{"formula": "(001) Zn₂LaPN₄ surface", "sg": "I4̄2m, #121", "xc": "r2SCAN+rVV10", "surface formation energy [J/m^2]": 1.95}
{"formula": "FeCo", "sg": "Fd-3m", "case": "(331) surface", "xc": "r2SCAN", "surface formation energy [J/m^2]": 2.68}
{"formula": "(110) ZnSe surface", "xc": "r2SCAN", "surface formation energy [J/m^2]": 0.43, "experiment": "surface energy = 0.6 J/m² ((110) face, fracture energy, fracture experiments)"}
{"formula": "(110) ordered Mg₀.₅Cd₀.₅SnP₂ surface", "sg": "I4̄, #82", "xc": "r2SCAN", "surface formation energy [J/m^2]": 0.75}